First-principles data

Q: What does r²SCAN+D3(BJ) give for Al₂Si₂O₇ [C2/m]?
A: The static dielectric constant ε_0 is 17.2.

Q: What does DFT-r2SCAN give for HfIn₂CdO₆ [R3]?
A: The static dielectric constant ε_0 is 14.2.

Task: estimate the DFT-r2SCAN result for alpha-TeO₂ (-3% biaxial (110) strain at constant perpendicular cell length).
Answer: static dielectric constant ε_0 23.6
Measurements on unstrained TeO2 (P41212) find a static permittivity of 23.44 (single crystal).

Q: What does DFT-PBEsol give for CsRbPdH4 [Pmmm]?
A: The static dielectric constant ε_0 is 7.4.

Task: estimate the DFT-r2SCAN result for Cs4TlCl5 [I4].
Answer: static dielectric constant ε_0 8.1

Task: estimate the DFT-PBEsol result for ScPdP [F-43m] (remark: doubtful).
Answer: static dielectric constant ε_0 18.8

Task: estimate the DFT-PBEsol result for Al₂In₂CaBaTe₈ [P422] (-3% (001) biaxial strain) (remark: doubtful).
Answer: static dielectric constant ε_0 14.0

Q: What does DFT-PBEsol give for MgSr₂P₂ [Cmc2₁]?
A: The static dielectric constant ε_0 is 15.1.

Q: What does DFT-r2SCAN give for CuCNSe [P6₃mc] (constrained to the CuCNS lattice)?
A: The static dielectric constant ε_0 is 6.1.

Q: What does DFT-PBEsol give for La₂Ba₂O₂Se₃ [C2/m]?
A: The static dielectric constant ε_0 is 16.0.

Task: estimate the DFT-PBEsol result for Sc2S3 [R-3] (at 0.5 GPa).
Answer: static dielectric constant ε_0 20.8

Task: estimate the DFT-r2SCAN result for RhRbCs₂F₆ [R-3] (under +1.5% shear between [11-20] and [0001]) (remark: doubtful: this method may have relaxed the cell to another structure than the given one).
Answer: static dielectric constant ε_0 7.3